Task: estimate the HSE result for SnVO4 (space group Cmmm).
Answer: theoretical band gap 2.74 eV

Task: estimate the HSE result for triclinic MgMn8Si10O30 (space group P1).
Answer: theoretical band gap 0.51 eV

Task: estimate the HSE result for rhombohedral Si2BP (space group R3m).
Answer: theoretical band gap 0.37 eV

Q: What does HSE give for tetragonal MgIn2SnN4 (space group I-42m)?
A: The theoretical band gap is 1.31 eV.

Task: estimate the HSE result for monoclinic BaSe2O5 (space group P21/c).
Answer: theoretical band gap 4.92 eV

Task: estimate the HSE result for tetragonal Cd2SiTe4 (space group I-42m).
Answer: theoretical band gap 2.35 eV

Q: What does revTPSS give for BaTl3 (space group P63/mmc)?
A: The theoretical band gap is 0.00 eV.

Q: What does HSE give for Sr2La2O5 (space group Cmce)?
A: The theoretical band gap is 4.95 eV.

Task: estimate the HSE result for trigonal Cd3Se2S (space group P3m1).
Answer: theoretical band gap 1.59 eV

Task: estimate the HSE result for Ba2PCl (space group R-3m).
Answer: theoretical band gap 1.95 eV

Task: estimate the r²SCAN result for ZrTiW4 (space group F-43m).
Answer: theoretical band gap 0.00 eV

Q: What does HSE give for triclinic Ag2Cr2O7 (space group P-1)?
A: The theoretical band gap is 2.45 eV.

Task: estimate the r²SCAN result for rhombohedral CsCa(NO2)3 (space group R3).
Answer: theoretical band gap 3.11 eV

Task: estimate the HSE result for CdI2-type MgI2 (space group P-3m1).
Answer: theoretical band gap 4.46 eV

Task: estimate the r²SCAN result for orthorhombic LiAg3O2 (space group Ibam).
Answer: theoretical band gap 1.02 eV

Task: estimate the HSE06 with spin-orbit coupling result for rhombohedral InGeSe (space group R-3m).
Answer: theoretical band gap 0.75 eV